Calculated properties

bare a-HfO2 slab, top Hf atom (originally bonded to 5 O) carrying 2 CH3COO (the surface has 2 H on its O atoms), 1.19 nm² cell; r2SCAN+rVV10 (remark: a state may be metastable; one patch of a glass that a learned potential made); atoms-in-molecules (AIM) Bader charge of Hf: 2.76 e; total net charge on the ligands (Bader): -1.47 e; distance the Hf atom is displaced outwards: 0.29 Å; shortest surface bond of the Hf atom: 1.94 Å; number of remaining Hf–surface bonds: 5